Computed values

crystal	case	functional	remark	⟨E⟩ of the Sb p level in the valence band w.r.t. the valence band top [eV]	bottom of the Sb p level in the valence band (above the valence band edge) [eV]	upper bound of the Sb p resonance in the valence band relative to the VBM [eV]	fractional occupation of the Sb p level in the VB [%]	share on Sb of the Sb p level in the valence band [%]
F-43m CdTe containing 9.0×10²⁰ cm⁻³ of Sb_Te defects (6.25% of Te sites)	non-SOC calculation, ordered array of charge-neutral dopants, undoped r2SCAN+rVV10 cell parameters	LAK on r2SCAN geometries	not checked against measurements	-0.42	-0.59	-0.18	98	32